compound; symmetry; system; method; remark; result
Si3N4/GaN(1-100); -; "N atom (bonded to 1 H at 1.02 Å and 2 Si at 1.69 to 1.71 Å; 5.0 Å into the amorphous Si3N4 from the interface) in a stack"; HSE06; one small model of the interface; q_IAO(N) in the ground state -1.04 e
bare amorphous HfO2; -; "etch step *Hf + *OH + HCl(g) → *Hf-Cl + H2O(g) (HCl turning OH into H2O; once the site has reacted with 1 HCl), 1.19 nm² cell"; transition-state theory on HSE06-D3(BJ)//r2SCAN+rVV10; "not checked against measurements; a barrierless path may exist; one patch of a glass that a learned potential made; the products lie above the transition state"; "log10 of the rate per vacant site in s⁻¹ for barrier crossing from the gas phase, 1 Torr and 25 °C 3.5; log10 of the rate per vacant site in s⁻¹ for barrier crossing from the gas phase, 1 Torr and 250 °C 3.1; log10 of the rate per vacant site in s⁻¹ for barrier crossing from the gas phase, 1 Torr and 600 °C 3.0; log10 of the rate constant (s⁻¹) from the adsorbed state at 25 °C 5.3; log10 of the rate constant (s⁻¹) from the adsorbed state at 250 °C 8.0; log10 of the rate constant (s⁻¹) from the adsorbed state at 600 °C 9.5"
Mo(110) (clean surface); -; "surface Mo atom (bonded to 10 Mo, and to C and Hf of the adsorbate; level with the adsorbate-free surface's top heavy atom; one of 2 alike) beside intact adsorbed HfCp2Me2, adsorbate coverage of 0.89 per nm²"; RPBE ΔSCF on r2SCAN+rVV10 geometries; "its lab check passed, but had no case like this; partly dissociated, with a bond stretched by over 18%; at best metastable, as a reacted form is lower"; "Fermi-referenced Mo 3d5/2 XPS binding energy calibrated to a single measured peak 227.60 eV; Mo 3d5/2 core-level shift with respect to the substrate line -0.30 eV"
the reaction cyclo[CH(O)CHCHCHCH]* → cyclo[CCHCH(O)CHCH]* + H* on Ru(10-11); -; -; harmonic transition-state theory on optB88-vdW//rev-vdW-DF2; the same calculation in rev-vdW-DF2 missed its lab check on barriers; "log10 of the rate constant of the forward reaction in s⁻¹ at 200 °C 7.0; log10 of the rate constant of the forward reaction in s⁻¹ at 300 °C 8.1; log10 of the rate constant of the forward reaction in s⁻¹ at 400 °C 8.9; log10(k_rev/s⁻¹) at 300 °C, per site at unit coverages 7.5"
the gas-phase reaction Y(NiPr2)3 → Y(NiPr2)2 + NiPr2; -; -; PBE0-D3(BJ); not checked against measurements; "bond dissociation energy at 298 K (as an enthalpy) 359.2 kJ mol⁻¹; ΔS_rxn at 298 K and 1 bar 215 J/(mol K)"
Si(111), with one H on each top Si atom; -; "etch step H2O2(g) → H2O (near the surface, with no covalent bond to it) + O (on a further Si and a further H), with the surface's Si-H parted (the first reaction of H2O2 near the Si-Si back bond of (*Si)Si(OH)3; once the site has reacted with 2 H2O), 1.15 nm² cell"; RPBE//r2SCAN+rVV10; "r2SCAN+rVV10 missed its lab check on barriers; another bond may react more easily"; "activation energy from the adsorbed state 0.68 eV; transition-state energy relative to the separated reactants 0.48 eV; ΔE‡_rev 4.65 eV"
amorphous Al2O3 with 7.2 OH/nm²; -; "tetrakis(dimethylamido)molybdenum adsorbed on a full inhibitor layer of (dimethylamino)trimethylsilane (bound by SiMe3(NMe2) + H* → SiC3H9* + C2H7N; 2.7 per nm²), surface cell area 1.11 nm²"; optB88-vdW//r2SCAN+rVV10; "not checked against measurements; one patch of a glass that a learned potential made; the slab has a lower form"; energy of molecular adsorption, with negative values meaning bound -0.94 eV
the gas-phase dissociative ionization e⁻ + Ni(CO)(CNMe) → Ni(CNMe) + CO⁺ + 2 e⁻; -; CNMe: methyl isocyanide; ωB97M-V//ωB97X-D3(BJ); not checked against measurements; reaction threshold energy from thermochemistry at 0 K 16.16 eV
the gas-phase dissociation As(OMe) → As + OCH3; -; -; PBE0-D3(BJ)//ωB97X-D3(BJ); not checked against measurements; BDE at 0 K 2.63 eV
gaseous InMeBr; -; name: bromo(methyl)indium; ωB97X-D3(BJ); -; "In–C interatomic distance 2.191 Å; In–Br interatomic distance 2.498 Å; Br–In–C angle 113 deg"
a-Si3N4 with 4.3 NH2/nm² and 4.3 NH/nm²; -; "reaction Zr(NMe2)4 → ZrC8H24N4* (in which the surface's N-Si bond parts; Zr(NMe2)4 = tetrakis(dimethylamido)zirconium), surface cell area 1.16 nm²"; HSE06-D3(BJ)//r2SCAN+rVV10; "not checked against measurements; its edge-sharing tetrahedra may be unusually reactive; one patch of a glass that a learned potential made; other bonds change too; the slab has a lower form"; ΔE_rxn (separated reactants → adsorbed products, surface annealed) -2.03 eV
otherwise clean Si(001)-2×1, with one C atom in the nearest like top site that isn't bonded to the site; -; reaction Cl* + H* → HCl(g) (recombinative desorption) at the two atoms of one dimer (Si-Cl and Si-H), 2.36 nm² cell; HSE06-D3(BJ)//r2SCAN+rVV10; not checked against measurements; reaction energy ΔE_r to the isolated products 2.86 eV
anatase TiO2; I41/amd; Mn on Ti's site, in its lowest form at each charge; HSE06; "the supercell may bias an open shell's anisotropy; a doubtful electronic state; not checked against measurements"; "formation energy change ΔE_form at the VBM for defect charge -1 and a -1.5% hydrostatic change in cell volume 28 meV; ΔE_f (q = -1, E_F = E_VBM) at -1% strain under uniaxial stress along [100] 26 meV"
amorphous SiO2 with 4.1 OH/nm²; -; "reaction O-[C3H9Si]* + Hf(MeCp)2Me(OMe) → O-Hf(MeCp)2(OMe)* + [C3H9Si]Me (Hf(MeCp)2Me(OMe) = methoxo(methyl)bis(methylcyclopentadienyl)hafnium) at a full inhibitor layer of (dimethylamino)trimethylsilane (bound by SiMe3(NMe2) + H* → SiC3H9* + C2H7N; 2.8 per nm²), less one molecule per cell,, surface cell area 1.45 nm², p = 10 Pa"; transition-state theory on r2SCAN+rVV10; "not checked against measurements; an unconfirmed saddle; one patch of a glass that a learned potential made; the slab has a lower form; with estimated vibrations"; "log10 of the forward prefactor in s⁻¹ at 250 °C, with the adsorbed state as the initial state 10.8; log10 of the rate constant from the adsorbed state in s⁻¹ at 250 °C -11.9"
non-crystalline In-Ga oxide of metal composition In:Ga = 3:1; -; "Ga atom (neighbours O at 1.82, 1.84 and 1.84 Å; nearest metal Ga at 2.90 Å; 1.74 Å from the defect) with the most spin in its sphere at an O vacancy (charge +1; the missing O was bonded to 1 In and 2 Ga; nearest metals Ga at 1.7 Å, In at 2.1 Å, Ga at 2.1 Å, Ga at 3.2 Å and In at 3.2 Å)"; HSE06 on r2SCAN geometries; "not checked against measurements; a learned potential made the glass; this method's Ga and In couplings were 30 to 70% too small in two measured radicals; the isotropic part lacks core polarization; this form is never the stable one in HSE06"; "a_iso for ⁶⁹Ga 1474 MHz; ⁶⁹Ga hyperfine tensor eigenvalue closest to zero 1405 MHz; intermediate-magnitude principal value of the ⁶⁹Ga hyperfine tensor 1406 MHz; ⁶⁹Ga hyperfine principal value (largest in magnitude) 1612 MHz"
process SiHFCl2(g) + e⁻ → SiFCl2(g) + H⁺(g) + 2e⁻; -; -; r2SCAN-D4//ωB97X-D3(BJ); not checked against measurements; reaction threshold energy from thermochemistry at 0 K 17.40 eV
one Rh atom on free-standing pristine monolayer GaSe; -; at its deepest site; r2SCAN+rVV10; -; "normal distance to the central plane of the 2D layer 0.00 Å; Bader charge of Rh -0.57 e; Hirshfeld magnetic moment of Rh 0.42 Bohr magnetons; total spin moment M_tot 1 Bohr magnetons; d_min(Rh–Ga) 2.50 Å; d_min(Rh–Se) 2.64 Å"
adsorbed CH2 on Al-terminated θ-CuAl2(001); -; -; r2SCAN+rVV10//rev-vdW-DF2; the same calculation in rev-vdW-DF2 missed its lab check; formation energy relative to CH4(g) and H2(g) 0.16 eV
indium gallium zinc oxide (InGaZnO4); P2/m; silver incorporated on the gallium sublattice, ordered cations, spin moment of 1 μB in the -1 charge state and 0 μB in the -2 charge state; HSE06 + one-dimensional multiphonon theory; "depends on where the coupling is taken; such values missed their lab check badly, and real capture can be far faster"; "direct nonradiative multiphonon electron capture cross section at T = 300 K, initial charge state -1 4.5e-19 cm²; direct nonradiative multiphonon electron capture cross section at T = 150 K, initial charge state -1 6.4e-21 cm²; direct nonradiative multiphonon electron capture cross section at T = 450 K, initial charge state -1 2.9e-18 cm²; electron capture coefficient C_n at 300 K by direct multiphonon capture, initial charge state -1 1.1e-11 cm³/s; E_σ for electron capture near 300 K, initial charge state q = -1 0.14 eV"
the gas-phase dissociation Y(OH) → Y + OH; -; -; r2SCAN-D4//ωB97X-D3(BJ); "not checked against measurements; an atom's spin-orbit lowering may be too small"; BDE at 0 K 5.28 eV
the aqueous reaction HCl + Hf(OH)3(OHf(OH)3) → HfCl(OH)3 + Hf(OH)4; -; undissociated molecules at 1 mol/L in pure water, no explicit solvent; ωB97M-V/SMD//B3LYP-D4; checked against only a few measurements; "change in Gibbs energy on reaction at 25 °C -36.9 kJ mol⁻¹; reaction energy (electronic, no ZPE or thermal corrections) -23.2 kJ mol⁻¹"
the aqueous reaction C2H10O3Si3 (SMILES C[Si]1(C)O[SiH2]O[SiH2]O1) + H2O → Si(OH)(CH3)2(OSiH2OSiH2OH); -; undissociated molecules at 1 mol/L in pure water, no explicit solvent; ωB97M-V/SMD//B3LYP-D4; checked against only a few measurements; "change in Gibbs energy on reaction at 25 °C 13.0 kJ mol⁻¹; reaction energy (electronic, no ZPE or thermal corrections) -16.3 kJ mol⁻¹"
B27-titanium monoboride; -; r²SCAN geometry, b < c < a setting; PBEsol + Boltzmann transport with a constant mean free path; "the same calculation in r2SCAN missed its lab check; so anisotropic that a polycrystal's value can lie far from the mean"; "295 K ordinary Hall coeff. (low field, B along a, − for electrons, + for holes) 0.268 ×10⁻¹⁰ m³/C; low-field Hall coefficient R_0 for H ∥ b at T = 295 K 1.92 ×10⁻¹⁰ m³/C; normal Hall coefficient at 295 K in a weak magnetic field parallel to c (negative for n-type conduction) 0.417 ×10⁻¹⁰ m³/C; low-field ordinary Hall constant at 295 K, averaged over field directions (positive if hole-like) 0.870 ×10⁻¹⁰ m³/C"
amorphous indium gallium zinc oxide with an atomic ratio of In:Ga:Zn = 2:1:1; -; "O atom (neighbours Ga at 1.88 Å (which has 2 O), Zn at 2.04 Å (4 O), Zn at 2.19 Å (5 O), In at 2.29 Å (6 O); 3.13 Å from the defect) at an O vacancy holding one H (charge 0; as H on metal; the missing O was bonded to 1 In, 1 Ga and 1 Zn; nearest metals Zn at 2.0 Å, Ga at 2.2 Å, In at 2.2 Å, Ga at 3.0 Å and Zn at 3.5 Å)"; LAK on r2SCAN geometries; "not checked against measurements; a learned potential made the glass; the structure isn't a minimum in HSE06; it may ionize in a larger cell; this form is never the stable one in HSE06"; "one-third of the trace of the ¹⁷O hyperfine tensor -79.0 MHz; principal value of A(¹⁷O) with the smallest magnitude -61.0 MHz; principal ¹⁷O hyperfine coupling constant of intermediate magnitude -62.0 MHz; principal ¹⁷O hyperfine coupling constant of largest magnitude -115 MHz"